Calculated properties

2H delafossite CuAlO₂, substitutional ruthenium impurity at the aluminum site, Ru doping level: 12.5% by AM05 → total spin moment ms of the cell 1 μB, largest atomic spin magnetic moment 0.729 μB